Simulation summary

r²SCAN gives the NaLa2SbO6 (112) surface (P2_1/c) a surface energy per unit area of 1.1 J/m².

GGA-PBEsol gives ScZr2Pd2 (I4/mmm) a mean atomic volume of 19 Å³ per atom.